Computed values

monoclinic Cs3La2NpTe6 [C2/m, #12] was studied in HSE06, where its theoretical band gap E_g equals 1.79 eV.
monoclinic RbSnSbTe3 [P2_1/m, #11] was studied in HSE06, where its theoretical band gap E_g equals 1.02 eV.
Within r²SCAN, trigonal Y2RhZn6 [P-3m1, #164] is found to have a theoretical band gap E_g of 0.00 eV.
CuRhSe4 [P2/m] was studied in HSE06, where its theoretical band gap E_g equals 0.00 eV.
X1-Nd2SiO5 was studied in HSE06 (remark: 4f levels left out), where its theoretical band gap E_g equals 6.37 eV.
AgCuAs2O6 [C2/c] was studied in HSE06, where its theoretical band gap E_g equals 1.37 eV.
tetragonal Ca2CrNbO6 [I4/m, #87] was studied in HSE06, where its theoretical band gap E_g equals 3.60 eV.
La5AgTi2O7S5 [Pnma] was studied in HSE06, where its theoretical band gap E_g equals 2.71 eV. As measured, it has a band gap of 2.2 eV.
monoclinic Li3CuF7 [Cm, #8] was studied in HSE06, where its theoretical band gap E_g equals 0.91 eV.
trigonal RbSrTmBr6 [P-31c, #163] was studied in HSE06 (remark: 4f levels left out), where its theoretical band gap E_g equals 5.98 eV.
monoclinic Rb4BeBr6 [Cm, #8] was studied in HSE06, where its theoretical band gap E_g equals 5.09 eV.
tetragonal ordered Y4Sn0.5Ge2.5 [I-4, #82] was studied in HSE06, where its theoretical band gap E_g equals 0.00 eV.